Computed values

| Formula | Symmetry | Case | Functional | Remark | Result |
|---|---|---|---|---|---|
| Cl_O-doped rutile-type GeO2 (P42/mnm) at 3.12% O-site occupancy (2.2×10^21 cm^-3) | - | periodic charge-neutral doping, pristine r2SCAN lattice constants, SOC not included | TASK on r²SCAN geometries | not checked against measurements | EF − EC (rigid-band approximation, undoped host at the same electron concentration) 1.492 eV; DOS at the Fermi level in the rigid-band approximation (undoped host, same electron density) 3e+21 per eV per cm³ |
| amorphous InGaZnO_x (In/Ga/Zn molar ratio 5/1/6) | - | O atom (bonded to 1 In, 1 Ga and 2 Zn; 3.39 Å from the defect) at interstitial H (charge +1; as a hydroxyl; nearest metals In at 2.4 Å, Zn at 2.5 Å, In at 2.6 Å, In at 2.7 Å and In at 3.0 Å) | LAK on r²SCAN geometries | such values missed their lab check; a learned potential made the glass; the sign means little, as η is near 1 | electric quadrupole coupling constant C_Q of the O-17 nucleus 3.32 MHz |
| wurtzite GaN | - | pair made of a S-for-N substitution and a Ga monovacancy, charge +1, spin 3/2, about C3v symmetry, nucleus: N with 3 Ga at 1.93 to 1.94 Å, with the most spin, mean of 3 alike | r²SCAN on HSE06 geometries | the ground state is unsure | e²Qq/h (¹⁴N) 3.95 MHz; atomic spin population (Voronoi partitioning) 0.825 electrons |
| interstitial O at the Σ5 (310)[001] symmetric tilt grain boundary in diamond-cubic Si | - | q = 0, areal solute density of 1 per 0.94 nm² | r2SCAN meta-GGA | not checked against measurements | min E_seg vs. interstitial solute in bulk Si (E_seg < 0: segregation favored) -0.58 eV |
| adsorbate-free Ir(111) | - | C atom (in C2H6Al; bonded to 3 H and Al, and to Ir of the surface) of the adsorbed product of the step AlHMe2 → AlMe2* + H*, adsorbed at a surface density of 0.98 × 10¹⁴ per cm² | r²SCAN+rVV10 | the product may have lower forms | length of the shortest carbon–hydrogen bond 1.09 Å; longest C–H bond 1.10 Å; carbon–aluminum bond length 2.32 Å; C–Ir bond length to the surface 2.16 Å; height z (z = 0 at the top heavy atom of the adsorbate-free surface) 2.3 Å |
| near-interface Ge dangling bond with two Si and one Ge back-bonds at SiO2 on strain-relaxed Si0.5Ge0.5(001) | - | 1.4 Å into the Si0.5Ge0.5 from interface 1, total charge 0, reaction: Ge• + H2O → Ge-OH + H | r2SCAN meta-GGA | one path at one site in one model; the released atom ends up bonded, not free; not checked against measurements | reaction energy (negative = exothermic) 0.72 eV |
| titanium-doped Hf0.5Zr0.5O2, antipolar orthorhombic phase (Pbca), dopant concentration 12.5% of cation sites | - | εxx = εyy = +2% referred to the polar phase's (111) plane, this phase's own lowest-energy orientation, one SQS realization, Hf14Zr14Ti4O64 | DFT (PBEsol) | not checked against measurements | energy relative to the polar orthorhombic Pca2_1 film 9.4 meV per formula unit |
| monoclinic HfO2 | - | pair made of a N-for-O substitution and a N-for-O substitution, ground-state structure at each charge state q | DD-r²SCAN | the spin is unsure; not checked against measurements | relaxation volume (charge state +2, electron reservoir at the VBM) 3.7 Å^3; charge-state +2 relaxation volume, Fermi level pinned to the conduction band edge 6.2 Å^3 |
| hydroxylated α-Al2O3(0001) (15.3 bridging OH/nm²) | - | band of the antisymmetric deformation of CH3 bonded to C (mixed with the scissor of CH2 bonded to two C; 2 modes per cell) at the reacting site after the step O-H* + Si(nPr)Cl3 → O-Si(nPr)Cl2* + HCl, in-plane cell area of 1.4 nm² | r²SCAN+rVV10 | such values missed their lab check in r2SCAN+rVV10; the product may have lower forms | harmonic freq. (intensity-weighted avg.) 1486 1/cm; ω_harm (D in place of H) 1071 1/cm |
| adsorbate-free Rh(111) | - | Cl atom (in Cl4W; bonded to W) of the adsorbed product of the step WCl5 → WCl4* + Cl*, adsorbed at a surface density of 1.01 × 10¹⁴ per cm² | PBEsol ΔSCF on r²SCAN+rVV10 geometries | its lab check passed, but had no case like this; the product may have lower forms | Cl 2p3/2 binding energy (referenced to the Fermi level, calibrated to one measured line) 198.28 eV |
| a-Ga2O3 | - | O atom (of a hydroxyl; neighbours Ga at 1.88 Å (which has 4 O), Ga at 1.93 Å (5 O); H at 0.979 Å; 0.98 Å from the defect) at an O vacancy holding two H (charge +2; as one H on metal and a hydroxyl; the missing O was bonded to 3 Ga; nearest metals Ga at 1.9 Å, Ga at 2.3 Å, Ga at 2.5 Å, Ga at 2.7 Å and Ga at 2.9 Å) | LAK on r²SCAN geometries | such values missed their lab check; a learned potential made the glass | electric quadrupole coupling constant C_Q of the O-17 nucleus 6.39 MHz; EFG tensor asymmetry 0.64 |
| amorphous InGaZnO_x (In/Ga/Zn molar ratio 1/2/1) | - | Zn atom (bonded to 4 O; to 5 O without the defect; 1.99 Å from the defect) at an O vacancy with two H 2.2 and 4.7 Å away (charge +2; as one H on metal and a hydroxyl; the missing O was bonded to 2 In, 1 Ga and 1 Zn; the metals nearest to the vacant site are Zn at 2.0 Å, Ga at 2.1 Å, In at 2.5 Å, In at 2.9 Å and Ga at 3.2 Å) | r2SCAN meta-GGA | such values missed their lab check; a learned potential made the glass | ⁶⁷Zn quadrupole coupling constant (C_Q) -14.3 MHz; EFG tensor asymmetry 0.69 |
| a-GaZnO (Ga:Zn = 5:1) | - | O atom (bonded to 3 Ga; 3.24 Å from the defect) at interstitial H (charge -1; as a hydroxyl; nearest metals Ga at 2.3 Å, Ga at 2.5 Å, Ga at 2.6 Å, Zn at 2.7 Å and Ga at 2.9 Å) | r2SCAN meta-GGA | such values missed their lab check; a learned potential made the glass; metals trap two of the electrons | electric quadrupole coupling constant C_Q of the O-17 nucleus 4.44 MHz; EFG tensor asymmetry 0.76 |
| beta-Si3N4 | P6_3/m, #176 | pair made of a Mg-for-Si substitution and a P-for-Si substitution, ground-state structure at each charge state q | HSE06 hybrid DFT | the supercell may bias an open shell's anisotropy; not checked against measurements | defect level E(+1/0) − Ev, hydrostatic strain with ΔV/V₀ = -1.5% 0.085 eV; defect level E(+1/0) − Ev, hydrostatic strain with ΔV/V₀ = +1.5% 0.096 eV; ε(+1/0) − E_VBM at -2% biaxial (001) strain 0.063 eV; ε(+1/0) − E_VBM at +2% biaxial (001) strain 0.119 eV; thermodynamic transition level (+1/0) relative to the valence band maximum, uniaxial stress along [100] giving -1% strain, energetically preferred orientation 0.079 eV; thermodynamic transition level (+1/0) relative to the valence band maximum, uniaxial stress along [100] giving +1% strain, energetically preferred orientation 0.086 eV |
| Si-Si bond cleavage in SiH2(SiH3)-SiH3 (a cluster model of silicon) by F⁻ in aqueous solution | - | 1 M etchant, 4 more waters treated explicitly, associative channel | ωB97M-V/C-PCM//B3LYP-D4 | this method missed its lab check; the change with temperature is unreliable | log10 of the per-bond transition state theory rate in s⁻¹ at 80 °C in 1 M etchant -3.7 |
| Re-substituted β-Ga2O3 (C2/m, Re on Ga sites, Re/(Re+Ga) = 4.17 at.%, 1.6×10²¹ cm⁻³) | - | dopants: neutral and periodic, site neighbors: 6 O, lattice: undoped r2SCAN, site symmetry: m, SOC: off | HSE06 on r²SCAN geometries | not checked against measurements | calculated bandgap of the undoped material 4.149 eV |